compound & case & theory & remark & result \\
\hline
m-ZrO2 & Al_Zr-N_O pair, charge +2, at a 3-fold site of O, C1 symmetry, local vibrational mode: the only one & r2SCAN & its lab check passed, but had no case like this & isotope shift of the harmonic wavenumber (¹⁵N in place of ¹⁴N at the defect's N) -18.3 cm-1; isotope shift of the harmonic wavenumber (¹⁸O in place of ¹⁶O at an O 1.42 Å from the defect's N) -14.5 cm-1 \\
diamond (C) & Ga_C defect, charge 0, spin 1/2, about C3v symmetry, nucleus: C with 3 C at 1.49 to 1.50 Å and 1 Ga at 1.86 Å, with the most spin & HSE06 & - & isotropic ¹³C hyperfine coupling a 47.2 MHz; axial ¹³C hyperfine coupling b (A∥ = a + 2b) 42.7 MHz; net spin on the atom (in its Voronoi cell) 0.345 electrons; net s spin on the atom (in its PAW sphere) 0.014 electrons; net p spin on the atom (in its PAW sphere) 0.230 electrons \\
reaction Al(CH3)2Cl* → Al(CH3)Cl* + CH3* on Al-terminated RuAl(100) precovered with 3.1 (Cp) per nm² & simulation cell of 1.61 nm² in the surface plane & harmonic transition-state theory on RPBE//rev-vdW-DF2 & the saddle has no imaginary mode on a rigid slab; may be too fast, as any rise to the separated fragments isn't counted & log10 of the forward rate constant in s⁻¹ (200 °C) -6.1; log10 of the forward rate constant in s⁻¹ (300 °C) -3.0; log10 of the forward rate constant in s⁻¹ (400 °C) -0.9 \\
SiH3(NMe2) adsorbed on bare IrO2(110) & coverage 0.83 per nm², reacted: split into SiC2H7N (on Ir and O), H (on O) and H (on Ir), 2 Si-H bonds opened & vdW-DF2 & the same calculation in r2SCAN+rVV10 missed its lab check; the thin slab distorts; other products may be lower & reactive adsorption energy from the gas (negative if exothermic) -5.04 eV \\